DFT-r2SCAN run on MgCu2In2S5 [Cm], +1.5% biaxial strain in the (010) plane finished: cell volume per atom = 22 Å³ per atom
DFT-HSE06 run on ZnSnO₃ [Amm2] (remark: doubtful) finished: harmonic mean of the directional hole effective masses = 1.446 m_e